First-principles data

Compound & Case & Functional & Remark & Result \\
\hline
a-InGaZnO₄ (cooling rate 270 K/ps) & Zn atom (bonded to 4 O at 1.91 to 2.06 Å), melt-quench model no. 8, without defects & r2SCAN & such values missed their lab check; a learned potential made the glass & ⁶⁷Zn quadrupolar coupling constant C_Q -22.9 MHz; EFG asymmetry parameter η 0.86 \\
a-In–Ga–Zn–O with cation ratio In:Ga:Zn = 1:1:4 & Zn atom (bonded to 4 O; 3.46 Å from the defect) at interstitial H (charge -1; as a hydroxyl; nearest metals Ga at 2.5 Å, Zn at 2.6 Å, Zn at 2.6 Å, In at 2.6 Å and Zn at 2.7 Å) & LAK on r²SCAN geometries & such values missed their lab check; a learned potential made the glass; it may ionize in a larger cell; metals trap two of the electrons, and in HSE06 such forms are almost never as stable as charge +1; the sign means little, as η is near 1 & ⁶⁷Zn quadrupolar coupling constant C_Q -17.9 MHz \\